V2MoO6 [P42/mnm] / r²SCAN+U / plasma frequency 2.52 eV / rms Fermi velocity 3.87 ×10⁵ m/s / resistivity times mean free path 31.0 ×10⁻¹⁶ Ω m² / lowest plasma frequency 2.17 eV / highest plasma frequency 2.68 eV / resistivity times mean free path along best axis 27.6 ×10⁻¹⁶ Ω m²
Ca5MgAg4 [P4/mmm] / r2SCAN / plasma frequency 5.36 eV / rms Fermi velocity 5.91 ×10⁵ m/s / resistivity times mean free path 11.9 ×10⁻¹⁶ Ω m² / lowest plasma frequency 4.86 eV / highest plasma frequency 5.60 eV / resistivity times mean free path along best axis 11.1 ×10⁻¹⁶ Ω m²
YMnFe [Imma] / r2SCAN / plasma frequency 1.96 eV / rms Fermi velocity 1.51 ×10⁵ m/s / resistivity times mean free path 21.3 ×10⁻¹⁶ Ω m² / lowest plasma frequency 1.61 eV / highest plasma frequency 2.15 eV / resistivity times mean free path along best axis 17.3 ×10⁻¹⁶ Ω m²
HfNi5P4 [Immm] / r2SCAN / plasma frequency 3.86 eV / rms Fermi velocity 3.93 ×10⁵ m/s / resistivity times mean free path 13.9 ×10⁻¹⁶ Ω m² / lowest plasma frequency 2.75 eV / highest plasma frequency 4.33 eV / resistivity times mean free path along best axis 11.0 ×10⁻¹⁶ Ω m²
Mg5PtAg4 [P4/mmm] / r2SCAN / plasma frequency 7.46 eV / rms Fermi velocity 11.4 ×10⁵ m/s / resistivity times mean free path 10.4 ×10⁻¹⁶ Ω m² / lowest plasma frequency 7.26 eV / highest plasma frequency 7.56 eV / resistivity times mean free path along best axis 9.77 ×10⁻¹⁶ Ω m²
Rh2AsO6 [Pnnm] / r2SCAN / plasma frequency 1.27 eV / rms Fermi velocity 1.21 ×10⁵ m/s / resistivity times mean free path 40.4 ×10⁻¹⁶ Ω m² / lowest plasma frequency 0.93 eV / highest plasma frequency 1.50 eV / resistivity times mean free path along best axis 33.2 ×10⁻¹⁶ Ω m²
Hf4RhPd3 [Pm] / r2SCAN / plasma frequency 3.10 eV / rms Fermi velocity 3.12 ×10⁵ m/s / resistivity times mean free path 17.2 ×10⁻¹⁶ Ω m² / lowest plasma frequency 3.08 eV / highest plasma frequency 3.12 eV / resistivity times mean free path along best axis 16.6 ×10⁻¹⁶ Ω m²
VCoNi6 [Amm2] / r2SCAN / plasma frequency 3.28 eV / rms Fermi velocity 2.28 ×10⁵ m/s / resistivity times mean free path 12.9 ×10⁻¹⁶ Ω m² / lowest plasma frequency 3.24 eV / highest plasma frequency 3.30 eV / resistivity times mean free path along best axis 12.5 ×10⁻¹⁶ Ω m²